Formula; Case; Functional; Remark; Initial-state Ga 1s binding-energy shift (relative to its element's mean in the defect-free film) [eV]; Initial-state Ga 1s binding-energy shift (relative to the same atom without the defect) [eV]
amorphous InGaZnO4; "Ga atom (bonded to 4 O; 2.66 Å from the defect) at interstitial H (charge -1; as a hydroxyl; nearest metals Ga at 2.3 Å, Ga at 2.4 Å, Ga at 2.7 Å, Zn at 2.7 Å and Zn at 2.7 Å)"; r2SCAN meta-GGA; "not checked against measurements; a learned potential made the glass; the structure isn't a minimum in HSE06; it may ionize in a larger cell; metals trap two of the electrons, and in HSE06 such forms are almost never as stable as charge +1; includes a lasting rearrangement of the glass; without the cell's charged background, about 0.2 eV higher per unit of positive charge; with the core hole its sign may differ"; 0.31; 0.20